Crystal; Symmetry; Case; Functional; Remark; Result
stannite CFTS; -; [110] axis strained uniaxially by +1.5%; RPBE; -; magnetic moment 0.49 Bohr magnetons per atom
rhombohedral V₂RuCoSi₂; R3̄m; ε_biax = -1.5% in the (0001) plane; DFT (LDA); -; average DOS within approximately ±0.2 eV of the Fermi level 0.910 states/eV per atom
Li2CeYSe4; C2/m; -; DFT (PBEsol); -; "volumetric mass density 5.044 g/cm3; mean nearest-neighbor separation 2.781 angstrom; lattice parameter along the a axis 12.95 angstrom; lattice parameter b 4.078 angstrom; c 7.081 angstrom; ∠(a, c) of the conventional cell 100.4 degrees"
K3InCl6; Fm-3m; at 3 GPa; DFT (PBEsol); -; computed min. direct gap 4.105 eV
Mg7Hf; Fm-3m; -; DFT (PBE); without LO-TO splitting; highest Γ-point phonon frequency 262 1/cm
rhombohedral Li₂Zn₂AlSb; R3m; ε = +2% along [0001], all other strain components zero; DFT (LDA); -; "mean nearest-neighbor separation 2.623 angstrom; shortest Li–X distance (X in the first shell) 2.687 angstrom; maximum first-shell bond length around lithium 3.295 angstrom"
Hf2SnO6; Immm; -; SevenNet-0 (machine-learned potential); without LO-TO splitting; highest Γ-point phonon frequency 644 1/cm
trigonal Sn₂GeSe₃; P3̄m1; ε_biax = -1.5% in the (0001) plane; MACE-MPA-0 (machine-learned potential); -; "E(ε) − E(0) 1.999 meV per atom; average in-plane stress (σxx + σyy)/2 (tensile > 0) -0.831 GPa"